Simulation summary

compound  space group  system  functional  result
monoclinic hafnium dioxide  P21/c  W-Al pair (W(Hf)–Al(Hf)), charge 0, spin 1/2, about C1 symmetry, nucleus: O with 1 W at 1.93 Å and 2 Hf at 2.16 Å, 1.93 Å from the atom with the most spin  PBEsol on HSE06 geometries  isotropic ¹⁷O HFCC 3.38 MHz; anisotropic ¹⁷O hyperfine coupling constant b (A∥ = a + 2b) -5.32 MHz; N↑ − N↓ in the atom's Voronoi cell 0.037 electrons
corundum (aluminium oxide)  -  Ga-C pair (Ga(Al)–C(O)), charge +3, spin 1/2, about C1 symmetry, nucleus: O with 4 Al at 1.85 to 2.01 Å, 2.49 Å from the atom with the most spin  DD-PBE0 on HSE06 geometries  isotropic ¹⁷O HFCC -18.7 MHz; anisotropic ¹⁷O hyperfine coupling constant b (A∥ = a + 2b) -7.22 MHz; e²qQ/h for ¹⁷O 2.83 MHz; N↑ − N↓ in the atom's Voronoi cell 0.042 electrons